Relaxed structures from a DFT study of the gas-phase protolysis MoHCp(CO)3 + HI → MoCpI(CO)3 + H2

They can include metastable forms and fragments. Learned potentials proposed many of the starting structures.

A free molecule (8 C, 5 H, 1 I, 1 Mo and 3 O atoms, singlet), relaxed in ωB97X-D3(BJ):
18
pbc="F F F"
Mo -0.158 -0.114 -0.583
C -0.324 0.96 1.412
H -0.91 1.871 1.532
C 1.062 0.888 1.05
H 1.717 1.735 0.846
C 1.449 -0.486 1.069
H 2.441 -0.882 0.852
C 0.314 -1.249 1.449
H 0.277 -2.335 1.522
C -0.784 -0.37 1.65
H -1.789 -0.663 1.951
C 1.155 -0.321 -2.094
O 1.949 -0.407 -2.91
C -2.054 -0.138 -1.255
O -3.149 -0.117 -1.577
C -0.288 1.658 -1.464
O -0.359 2.691 -1.955
I -0.547 -2.721 -1.496
